First-principles data

DFT (r2SCAN) gives a free-standing (001) slab, 1.17 nm thick, of tantalum monoarsenide (I41md, no. 109) (8-atomic-layer slab, asymmetric termination, ordered H adsorption on the Ta-terminated top side at a coverage of 8.4 × 10¹⁴ atoms/cm²) an adsorbate height h_H measured from the film's topmost atom of 1.15 angstrom and a closest contact distance from adsorbed hydrogen to any tantalum atom of 2.07 angstrom.